- TiSBr(001) surface [Pmmn, No. 59]: r2SCAN+rVV10 work function 5.34 eV
- LaNi4B [P6/mmm], (10-11) surface, no spin: r²SCAN work function 3.37 eV
- LiIrGa(10$\bar{1}$0) surface [P6$_3$/mmc, No. 194]: r²SCAN work function 3.36 eV
- ScHf3S6 [C2/m], (001) surface: PBEsol work function 2.86 eV
- Co$_2$Ta$_4$Se$_{13}$(40$\bar{1}$) surface [C2/m, No. 12], spin-restricted: r2SCAN+rVV10 work function 4.93 eV
- Ta3Al2Si4 [C2], (20-1) surface: r²SCAN work function 4.27 eV
- Mg$_2$Au(100) surface [Pnma, No. 62]: r²SCAN work function 3.47 eV
- In$_4$BiTe$_2$(101) surface [I4$_1$/amd, No. 141]: r2SCAN+rVV10 work function 4.20 eV